{"compound": "alpha-Al2O3", "space_group": "R-3c", "system": "Ge on Al's site next to a vacancy of O, charge -2, spin 1/2, about C1 symmetry, nucleus: Al with 5 O at 1.87 to 2.05 Å, 2.34 Å from the atom with the most spin", "method": "DD-PBE0 on HSE06 geometries", "²⁷Al CQ [MHz]": -16.6, "local spin population from Voronoi analysis [electrons]": 0.043}